DFT results

Bi2Te3 (0001)/TeO2 (110) junction
functional: r2SCAN+rVV10
ideal work of separation: 0.176 J/m^2
shortest interfacial contact distance: 3.47 Å
dipole-induced potential shift at the interface: -0.100 eV